Al$_6$PdGe$_2$ (P31m), neutral Ge vacancy, 27-site supercell, all Δμ = 0 relative to the elemental phases by rVV10 (remark: doubtful: it includes the strain energy of another functional's geometry) → formation energy E$_f$ -0.11 eV
Y$_2$I$_3$ (C2/m), neutral Y vacancy (9-fold site), 30-site supercell, μ_I at the I-rich limit by DFT (LDA) (remark: doubtful: it includes the strain energy of another functional's geometry) → formation energy E$_f$ -1.39 eV
AgRb$_2$Br$_3$Cl (Amm2), neutral Rb vacancy, 28-site supercell, all Δμ = 0 relative to the elemental phases by DFT-PBEsol → formation energy E$_f$ 3.82 eV
Al$_7$CuNiPt$_3$ (Amm2), neutral Pt vacancy (next to 7 Al and 1 Ni), 24-site supercell, all Δμ = 0 relative to the elemental phases by r2SCAN+rVV10 (remark: doubtful: it includes the strain energy of another functional's geometry) → formation energy E$_f$ 3.81 eV
La$_8$GeTe$_4$S$_3$ (R-3m), neutral La vacancy (next to 1 Ge, 2 S and 3 Te), 32-site supercell, all Δμ = 0 relative to the elemental phases by PET-MAD-S 1.6 (machine-learned potential) → formation energy E$_f$ 2.60 eV
ZnPd$_3$Ca$_2$ (R-3m), neutral Ca vacancy, 24-site supercell, all Δμ = 0 relative to the elemental phases by DFT (LDA) (remark: doubtful: it includes the strain energy of another functional's geometry) → formation energy E$_f$ 2.13 eV
Ni$_{14}$MnAs (P4/mmm), neutral O interstitial, 32-site supercell, all Δμ = 0 relative to the elemental phases by r2SCAN+rVV10 (remark: doubtful: it includes the strain energy of another functional's geometry) → formation energy E$_f$ 0.37 eV
Pd$_5$PtY$_2$ (Pbam), neutral Kr interstitial, 32-site supercell, all Δμ = 0 relative to the elemental phases by DFT-PBEsol → formation energy E$_f$ 8.03 eV
Ti5P3 (P63/mcm), neutral Ti vacancy (8-fold site), 32-atom cell, P-rich by DFT-HSE06 (remark: doubtful: it includes the strain energy of another functional's geometry) → formation energy E$_f$ -0.12 eV
Al$_3$Ru$_6$NbTi$_2$ (P-3m1), neutral Nb on the Ru site (next to 4 Al, 3 Nb and 1 Ti), 36-site supercell, all Δμ = 0 relative to the elemental phases by DFT-PBEsol → formation energy E$_f$ 1.66 eV
ordered MgS$_{0.5}$Te$_{0.5}$ (R3m), neutral S vacancy, 64-site supercell, all Δμ = 0 relative to the elemental phases by MS0 (remark: doubtful: it includes the strain energy of another functional's geometry) → formation energy E$_f$ 4.57 eV
Pd$_2$Pt$_5$Nb (I4/mmm), neutral Pt vacancy (next to 4 Nb and 8 Pt), 32-site supercell, all Δμ = 0 relative to the elemental phases by DFT-PBEsol → formation energy E$_f$ 1.44 eV
Sc$_8$As$_3$Te$_3$Se (R-3m), neutral Te vacancy, 30-site supercell, all Δμ = 0 relative to the elemental phases by DFT-PBEsol → formation energy E$_f$ 3.34 eV
SnGeTe2 (C2), neutral Sn vacancy (site 3 of 3), 36-atom cell, from the pure elements by vdW-DF2 (remark: doubtful: it includes the strain energy of another functional's geometry) → formation energy E$_f$ 0.43 eV
Cu$_6$PdPt (P4/mmm), neutral Pt vacancy, 32-site supercell, all Δμ = 0 relative to the elemental phases by DFT-r2SCAN → formation energy E$_f$ 1.99 eV
GeSb2Te4 (R-3m), neutral Ge-on-Sb antisite, 28-atom cell, from the pure elements by DFT-PBEsol → formation energy E$_f$ -0.01 eV
RbK2LaI6 (R3), neutral K vacancy (site 1 of 2), 30-atom cell, from the pure elements by r2SCAN+D4 (remark: doubtful: it includes the strain energy of another functional's geometry) → formation energy E$_f$ 4.72 eV
SnPt$_5$Sb (P4/mmm), neutral Sb vacancy, 28-site supercell, all Δμ = 0 relative to the elemental phases by MACE-MPA-0 (machine-learned potential) → formation energy E$_f$ 3.30 eV
ordered Hg$_{0.5}$Zn$_{0.5}$S$_{0.75}$Se$_{0.25}$ (Cm), neutral Se on the Hg site (next to 4 S), 32-site supercell, all Δμ = 0 relative to the elemental phases by DFT-r2SCAN → formation energy E$_f$ 2.05 eV
ordered Ga$_{0.5}$Al$_{0.5}$As$_{0.75}$Sb$_{0.25}$ (Cm), neutral Sb vacancy (site 1 of 2), 48-site supercell, all Δμ = 0 relative to the elemental phases by PET-OMat-S+D3(BJ) (machine-learned potential) → formation energy E$_f$ 2.10 eV
Pd$_5$Si (Cmcm), neutral Pd vacancy (next to 12 Pd), 36-site supercell, μ_Si at the Si-rich limit by DFT-r2SCAN → formation energy E$_f$ 0.73 eV
NiCo$_2$Fe$_4$Mn (I4/mmm), neutral Mn on the Ni site, 32-site supercell, all Δμ = 0 relative to the elemental phases by BEEF-vdW (remark: doubtful: it includes the strain energy of another functional's geometry) → formation energy E$_f$ 0.38 eV
SnTiScN (P-3m1), neutral Sc vacancy, 32-site supercell, all Δμ = 0 relative to the elemental phases by r2SCAN+SOC (remark: doubtful: it includes the strain energy of another functional's geometry) → formation energy E$_f$ 3.25 eV
InNbTaC (P-6m2), neutral Ta self-interstitial, 32-site supercell, all Δμ = 0 relative to the elemental phases by PET-OMat-S (machine-learned potential) → formation energy E$_f$ 6.24 eV
Cu$_4$Y$_4$K$_2$Se$_9$ (C2/m), neutral Cu vacancy (5-fold site), 38-site supercell, all Δμ = 0 relative to the elemental phases by DFT-r2SCAN → formation energy E$_f$ 0.38 eV
BiPdMg$_2$ (P4/mmm), neutral Pd vacancy, 32-site supercell, all Δμ = 0 relative to the elemental phases by MS1 (remark: doubtful: it includes the strain energy of another functional's geometry) → formation energy E$_f$ 1.65 eV
Co$_2$USi$_2$ (Fmmm), neutral U vacancy, 30-site supercell, all Δμ = 0 relative to the elemental phases by MACE-MPA-0 (machine-learned potential) → formation energy E$_f$ 3.25 eV
NaCl-type potassium hydride, neutral H vacancy, 32-site supercell, μ_H at the H-rich limit by DFT-PBEsol → formation energy E$_f$ 1.06 eV
TiMg$_7$H$_{16}$ (Fm-3m), neutral Mg vacancy (site 1 of 2), 24-site supercell, all Δμ = 0 relative to the elemental phases by SevenNet-0 (machine-learned potential) → formation energy E$_f$ 0.89 eV
Rh$_2$YAs$_2$ (P4/nmm), neutral Rh vacancy (5-fold site), 30-site supercell, all Δμ = 0 relative to the elemental phases by r2SCAN-L (remark: doubtful: it includes the strain energy of another functional's geometry) → formation energy E$_f$ 0.67 eV
Au3Ag2In3 (C2/m), neutral Au-on-In antisite (next to 3 Ag, 5 Au and 2 In), 24-atom cell, from the pure elements by DFT (LDA) (remark: doubtful: it includes the strain energy of another functional's geometry) → formation energy E$_f$ 0.57 eV
Cs$_5$H$_4$Br (C2/m), neutral H vacancy (site 2 of 2), 30-site supercell, all Δμ = 0 relative to the elemental phases by PBEsol+D3(BJ) (remark: doubtful: it includes the strain energy of another functional's geometry) → formation energy E$_f$ 1.37 eV